{"compound": "gas-phase dissociation SiF2(OtBu)⁺ → SiF2 + OtBu⁺ (rearranged)", "method": "ωB97M-V//ωB97X-D3(BJ)", "remark": "not checked against measurements", "fragmentation energy at 0 K [eV]": 1.24}
{"compound": "gas-phase dissociation HfCp(NMe2)⁺ (rearranged) → HfCp + NMe2⁺", "method": "ωB97M-V//ωB97X-D3(BJ)", "remark": "not checked against measurements; a ground state's spin is unsure; the ion is taken intact, though it has a lower isomer", "fragmentation energy at 0 K [eV]": 7.13}
{"compound": "the gas-phase dissociation AsCl2Br⁺ → AsClBr⁺ + Cl", "method": "ωB97M-V//ωB97X-D3(BJ)", "remark": "not checked against measurements", "fragmentation energy at 0 K [eV]": 1.49}
{"compound": "gas-phase dissociation Co(CO)(NO)(SMe2)⁻ → Co(NO)(SMe2)⁻ + CO", "method": "ωB97M-V//ωB97X-D3(BJ)", "remark": "not checked against measurements; spin-contaminated", "fragmentation energy at 0 K [eV]": 1.78}
{"compound": "the gas-phase dissociation BMe2(NCO)⁺ → BMe(NCO)⁺ + CH3", "method": "ωB97M-V//ωB97X-D3(BJ)", "remark": "not checked against measurements", "fragmentation energy at 0 K [eV]": 0.61}
{"compound": "gas-phase dissociation CoCp(CO)(PH3)⁺ → CoCp(CO)⁺ + PH3", "method": "ωB97M-V//ωB97X-D3(BJ)", "remark": "not checked against measurements; the double hybrid and the other functionals disagree; a ground state's spin is unsure", "fragmentation energy at 0 K [eV]": 1.77}
{"compound": "reaction IrH(CO)2⁺(g) → Ir(CO)2⁺(g) + H(g)", "method": "ωB97M-V//ωB97X-D3(BJ)", "remark": "not checked against measurements; a ground state's spin is unsure", "fragmentation energy at 0 K [eV]": 3.23}
{"compound": "gas-phase dissociation of the loosely bound BCl3(AsH3)⁻ complex into BCl3⁻ and AsH3", "method": "ωB97M-V//ωB97X-D3(BJ)", "remark": "not checked against measurements", "fragmentation energy at 0 K [eV]": 1.40}
{"compound": "gas-phase dissociation GeH2(iBu)⁻ → GeH(iBu)⁻ + H", "method": "ωB97M-V//ωB97X-D3(BJ)", "remark": "not checked against measurements", "fragmentation energy at 0 K [eV]": 3.02}
{"compound": "reaction AlCl2Br⁺(g) → AlClBr⁺(g) + Cl(g)", "method": "ωB97M-V//ωB97X-D3(BJ)", "remark": "not checked against measurements", "fragmentation energy at 0 K [eV]": 1.73}
{"compound": "gas-phase dissociation SnMeBr⁻ → SnBr + CH3⁻", "method": "ωB97M-V//ωB97X-D3(BJ)", "remark": "not checked against measurements", "fragmentation energy at 0 K [eV]": 3.55}
{"compound": "gas-phase dissociation Si(iBu)F2⁺ → SiF2 + iBu⁺ (rearranged)", "method": "ωB97M-V//ωB97X-D3(BJ)", "remark": "not checked against measurements; unsure, as CCSD(T) disagrees", "fragmentation energy at 0 K [eV]": 0.95}